Calculated properties

| Compound | Case | Functional | Remark | Result |
|---|---|---|---|---|
| HF2⁻-mediated B–N bond scission in the SiBN model cluster B(OH)2-NHSiH3 in water | microsolvated by 3 extra waters, 1 mol/L etchant, associative route | LC-ωPBE-D3(BJ)/SMD//B3LYP-D4 | this method missed its lab check | ΔG_RC relative to isolated reactants (T = 25 °C) 24.6 kJ/mol; Gibbs free energy difference ΔG at 25 °C of transition state 1 (B-F formation accompanied by H transfer) with respect to the sum of the isolated reactants 73.9 kJ/mol; G_rel of the 1st intermediate (adduct, T = 25 °C, referenced to separated reactants) 43.5 kJ/mol; Gibbs free energy of TS2 (2 H transfers) relative to the separated reactants at 25 °C 61.3 kJ/mol; ΔG of the second intermediate vs. separated reactants (adduct, 25 °C) 4.7 kJ/mol; TS3 free energy vs. free reactants (B-N bond rupture, 25 °C) 36.6 kJ/mol |
| Al-N bond breaking by Cl⁻(aq) in AlN modeled as an Al(OH)2(H2O)-NHAl(OH)2(H2O) cluster | 1 M etchant, 3 more waters treated explicitly, bond from the metal to the incoming group forms first | r²SCAN-D4/SMD//B3LYP-D4 | this method missed its lab check; includes the metal's uptake of water; the metal may hold too few waters; forms with a further bridge, which can be much lower, were left out | ΔG_RC relative to isolated reactants (T = 25 °C) -9.5 kJ/mol; Gibbs free energy of the intermediate (bond intact, new non-water ligand on the metal) relative to the separated reactants at 25 °C 5.9 kJ/mol; G(TS2) − G(separated reactants) for the Al–N bond-breaking step at 25 °C 45.9 kJ/mol; free energy of the product complex with respect to the isolated reactants at 25 °C -30.0 kJ/mol |
| aqueous Si–Si bond cleavage in Si(SiH3)(OH)2-SiH3 (a cluster model of silicon) by H2O with the assistance of H3PO4 | microsolvated by 3 additional H2O, c(etchant) = 1 mol/L, direct path without an adduct | LC-ωPBE-D3(BJ)/SMD//B3LYP-D4 | this method missed its lab check | ΔG_RC relative to isolated reactants (T = 25 °C) 15.8 kJ/mol; free energy of the first transition state (Si–O bond formation, Si–Si bond breaking and hydrogen transfer) with respect to the isolated reactants at 25 °C 106.3 kJ/mol; intermediate free energy referenced to the free reactants (bond broken, entering group bonded to the centre, 25 °C) 99.9 kJ/mol; Gibbs free energy of TS2 (3 H transfers) relative to the separated reactants at 25 °C 99.7 kJ/mol; free energy of the product complex with respect to the isolated reactants at 25 °C -88.8 kJ/mol |
| HF2⁻-mediated Hf–O bond scission in the HfO2 model cluster Hf(OH)3-OHf(OH)3 in water | 1 M etchant, 2 more waters treated explicitly, bond from the metal to the incoming group forms first | ωB97M-V/SMD//B3LYP-D4 | this method missed its lab check; includes the metal's uptake of water; the metal may hold too few waters; forms with a further bridge, which can be much lower, were left out | ΔG_RC relative to isolated reactants (T = 25 °C) -37.6 kJ/mol; ΔG of TS1 for Hf-F bond formation at 25 °C with respect to the separate reactants -23.4 kJ/mol; Gibbs free energy of the first intermediate (bond intact, new non-water ligand on the metal) relative to the separated reactants at 25 °C -107.0 kJ/mol; ΔG of TS2 vs. separated reactants (H transfer, 25 °C) -88.8 kJ/mol; ΔG(separated reactants → Int2) at 25 °C, with the bond still intact and a new ligand other than water on the metal -112.1 kJ/mol; ΔG(isolated reactants → TS3) at 25 °C with the Hf-F bond forming in TS3 -91.8 kJ/mol |
| the aqueous cleavage of the Si-N bond of Si(CH3)2(NH2)-NHSiH3 (a cluster model of SiCN) by H3PO4 | 3 further explicit waters, etchant at 1 mol/L, associative path | ωB97M-V/SMD//B3LYP-D4 | this method missed its lab check | ΔG_RC relative to isolated reactants (T = 25 °C) -15.9 kJ/mol; ΔG of TS1 for Si-O bond formation at 25 °C with respect to the separate reactants 12.4 kJ/mol; G_rel of the 1st intermediate (adduct, T = 25 °C, referenced to separated reactants) -13.2 kJ/mol; ΔG of TS2 vs. separated reactants (H transfer, 25 °C) 0.4 kJ/mol; ΔG of the second intermediate vs. separated reactants (adduct, 25 °C) -36.9 kJ/mol; TS3 free energy vs. free reactants (Si-N bond rupture, 25 °C) -26.9 kJ/mol |
| aqueous cleavage of the Si-O bond of SiF3-OPO(OH)2 (a cluster model of phosphosilicate glass) by HF with H3O⁺ | associative reaction path, 1 M etchant as a preformed complex, 3 added explicit waters | LC-ωPBE-D3(BJ)/SMD//B3LYP-D4 | this method missed its lab check | ΔG_RC relative to isolated reactants (T = 25 °C) 5.9 kJ/mol; Gibbs free energy difference ΔG at 25 °C of transition state 1 (Si-F formation accompanied by H transfer) with respect to the sum of the isolated reactants 22.8 kJ/mol; G_rel of the 1st intermediate (adduct, T = 25 °C, referenced to separated reactants) -25.2 kJ/mol; ΔG‡(TS2) with respect to the separated reactants for Si–O bond formation at 25 °C -15.1 kJ/mol; ΔG of the second intermediate vs. separated reactants (adduct, 25 °C) -32.7 kJ/mol; TS3 free energy vs. free reactants (Si-O bond rupture, 25 °C) -6.3 kJ/mol |
| the aqueous cleavage of the Si-O bond of Si(OSiH3)F2-OSiH3 (a cluster model of SiO2) by water | 3 further explicit waters, in pure water, associative path | LC-ωPBE-D3(BJ)/SMD//B3LYP-D4 | this method missed its lab check | ΔG_RC relative to isolated reactants (T = 25 °C) 26.6 kJ/mol; ΔG of TS1 for Si-O bond formation at 25 °C with respect to the separate reactants 41.9 kJ/mol; G_rel of the 1st intermediate (adduct, T = 25 °C, referenced to separated reactants) 26.5 kJ/mol; ΔG of the second intermediate vs. separated reactants (adduct, 25 °C) 35.1 kJ/mol; ΔG(TS3, H transfer) vs. separated reactants at 25 °C 38.3 kJ/mol; Gibbs free energy change for forming the third intermediate (adduct) from the isolated reactants at 25 °C 38.8 kJ/mol |
| breaking of the Ta-O bond in a cluster model of Ta2O5, TaO(OH)2-OTaO(OH)2, on reaction with HCl in the aqueous phase | 3 additional explicit water molecules, 1 M preassociated etchant, incoming ligand binds to the metal first | PBE0-D3(BJ)/SMD//B3LYP-D4 | this method missed its lab check; includes the metal's uptake of water; the metal may hold too few waters; forms with a further bridge, which can be much lower, were left out | ΔG_RC relative to isolated reactants (T = 25 °C) -70.2 kJ/mol; ΔG of TS1 for Ta-Cl bond formation at 25 °C with respect to the separate reactants -31.0 kJ/mol; Gibbs free energy of the intermediate (bond intact, new non-water ligand on the metal) relative to the separated reactants at 25 °C -59.9 kJ/mol; free energy of the product complex with respect to the isolated reactants at 25 °C -48.4 kJ/mol |